- Sn3SeTe2 (I4/mmm): PBEsol density 6.460 g/cm^3, mean nearest-neighbor separation 3.030 Å, lattice parameter a 4.378 Å, c-axis length 18.52 Å, mean Sn-site bond distance (CN = 6) 3.094 Å
- MnNi15 (No. 221): SevenNet-l3i5 (machine-learned potential) lowest zone-center optical phonon frequency (negative if imaginary) -85.08 cm⁻¹